* the reaction CH3C(C)CHCC* → CH3C(C)CHC* + C* on Ru(0001) precovered with 11.8 O per nm², 1.02 nm² cell: harmonic transition-state theory on rev-vdW-DF2 (remark: this method missed its lab check on clean surfaces' barriers) log10 of the forward rate coefficient in s⁻¹ at 200 °C -6.0, log10 of the forward rate coefficient in s⁻¹ at 300 °C -2.7, log10 of the forward rate coefficient in s⁻¹ at 400 °C -0.4, 300 °C reverse rate constant per site at unit coverages, log10(k/s⁻¹) 3.9
* splitting of surface-bound HBr into bromine and hydrogen adatoms on the (110) face of molybdenum precovered with 8.0 nitrogen atoms per square nanometer, A = 1.12 nm²: harmonic transition-state theory on RPBE//rev-vdW-DF2 (remark: the layer rearranges into a higher form than its reference, and a lower one may exist; the barrier may be far too high, as the top wasn't joined to the reactant; no saddle, as the path falls straight to the products; the reactant is unbound in this method, so this means little) log10 of the forward rate coefficient in s⁻¹ at 200 °C 6.6, log10 of the forward rate coefficient in s⁻¹ at 300 °C 7.8, log10 of the forward rate coefficient in s⁻¹ at 400 °C 8.7